compound  space group  case  functional  result
ZrSi3  Cmcm  partner: Al(001)  r2SCAN+rVV10  work of adhesion to Al(001) by r2SCAN+rVV10 2.39 J/m²; wetting ratio with Al(001) by r2SCAN+rVV10 0.98; energy of the interface with Al(001) by r2SCAN+rVV10 0.64 J/m²
Al30Nb3Ta2Zr4Hf  I4mm  -  r2SCAN+rVV10  work of adhesion to Al(001) by r2SCAN+rVV10 3.85 J/m²
ordered Zr0.5Ti0.5Al3  P4/mmm  partner: Al(001)  r2SCAN+rVV10  work of adhesion to Al(001) by r2SCAN+rVV10 3.69 J/m²
Al6NbZr  P4/mmm  -  r2SCAN+rVV10  work of adhesion to Al(001) by r2SCAN+rVV10 3.70 J/m²
La2H4Br  R-3m  partner: Al(001)  r2SCAN+rVV10  work of adhesion to Al(001) by r2SCAN+rVV10 1.47 J/m²; wetting ratio with Al(001) by r2SCAN+rVV10 0.60
Al15NbTa2Zr2  P4/mmm  partner: Al(001)  r2SCAN+rVV10  work of adhesion to Al(001) by r2SCAN+rVV10 4.09 J/m²